Simulation summary

θ-Al<sub>2</sub>O<sub>3</sub> [#12], nearest-neighbor F<sub>O</sub>–H<sub>i</sub> pair, charge +1, spin 1/2, on the O site with 3 Al at a mean 1.83 Å, about C1 symmetry, nucleus: O with 3 Al at 1.73 to 1.84 Å, 2.51 Å from the atom with the most spin / r2SCAN on HSE06 geometries (remark: this charge is never the stable one) / ¹⁷O C<sub>Q</sub> 3.38 MHz / N↑ − N↓ in the atom's Voronoi cell 0.048 electrons